Simulation summary

Crystal & Symmetry & System & Theory & Result \\
\hline
rutile-type cobalt difluoride & - & -1.6% biaxial strain in the (001) plane & HSE03 & computed band gap 4.5 eV \\
cubic K$_{2}$PbIF$_{6}$ & Fm$\bar{3}$m & - & r2SCAN & volume 24 Å³ per atom \\
rhombohedral ScSbSe$_{2}$Te & R3m & - & PET-OMat-S+D3(BJ) (machine-learned potential) & elastic constant C44 33.12 GPa \\
orthorhombic TiVO$_{4}$ (titanium vanadium oxide) & Pmn2$_{1}$ & - & PBE & volume 11 Å³ per atom \\